With DFT (r2SCAN), we obtain for FeTa3S6 in P6322 a magnetisation of 0.23 T and a spin polarisation at Fermi level of 13 %.
Calculations on Sc6ZnIn3 in P21/m with DFT (r2SCAN) yield a magnetisation of 0.13 T and a spin polarisation at Fermi level of 19 %.
Calculations on Cs2AgPuCl6 in Fm-3m with r2SCAN+rVV10 yield a magnetisation of 0.19 T.
Calculations on Ba4AuSn in C2/c with DFT (r2SCAN) yield a magnetisation of 0.011 T.
With r2SCAN+U, we obtain for Fr2LiCeCl6 in Fm-3m a magnetisation of 0.037 T.
With r2SCAN+rVV10, we obtain for SrCa2PuSe4 in P2/m a magnetisation of 0.32 T and a spin polarisation at Fermi level of 69 %.
With r2SCAN+U+rVV10, we obtain for KCoFe2Br8 in P1 a magnetisation of 0.19 T.
With r2SCAN+U, we obtain for NbV5(PO4)6 in P1 a magnetisation of 0.052 T.